Calculated properties

1. monoclinic LuBi₇Sb₈O₃₂ [C2, monoclinic]: DFT (r2SCAN) cell volume per atom 13.0 Å³ per atom
2. orthorhombic Ta₂Pd₃S₈ [Pbam, orthorhombic]: r²SCAN+rVV10 shear modulus G 24 GPa, Young's modulus (Y) 59 GPa
3. cubic MnSb₃ [Im3̄, cubic]: DFT (r2SCAN) bulk elastic modulus 41 GPa
4. tetragonal Y₂Rh₈BeGe₁₂ [P4̄2m, tetragonal], non-spin-polarized: DFT (r2SCAN) E_f -0.45 eV per atom